* SrCaS2O8 in P-3m1, Cl substituting for O (1-fold site), 1 in 24: r2SCAN meta-GGA lattice constant a 5.314 Å, lattice constant c 7.475 Å, mean distance from the doped site to its nearest neighbour 2.582 Å, change in volume per atom 2.782 %
* SrRh$_{2}$B$_{2}$N in I4/mmm, calcium replacing strontium, site fraction 1/5: r2SCAN meta-GGA density of states within about 0.4 eV of the Fermi level 0.254 states/eV per atom